Formula	Space group	Theory	Result
trigonal MgZnSe2	No. 156	DFT-PBEsol	c13 37.14 GPa; c33 96.30 GPa; c44 15.45 GPa
ZnSiN2	R3m	DFT-PBEsol	c13 95.64 GPa; c33 369.6 GPa; c44 77.25 GPa
rhombohedral B2NP	No. 160	DFT-PBE	c13 71.26 GPa; c33 597.4 GPa; c44 179.7 GPa; VRH Poisson's ratio 0.167; HV (empirical estimate) 27.56 GPa; longitudinal wave speed cL in a polycrystal 12.10 km s⁻¹
rhombohedral MgInAlO4	No. 160	DFT-PBEsol	c13 115.3 GPa; c33 268.0 GPa; c44 69.84 GPa; VRH Poisson's ratio 0.322; longitudinal wave speed cL in a polycrystal 7.262 km s⁻¹; isotropic aggregate VS 3.717 km s⁻¹